Computed values

At the r2SCAN+rVV10 level, TaSSe (R3m) (on the lattice of ReSSe) (remark: doubtful: it relaxed to a cell whose proportions differ from the given one's by over 8%) shows a DOS within ~0.2 eV of EF of 0.707 states/eV per atom and an average electron speed at the Fermi level of 2.943 10⁵ m/s.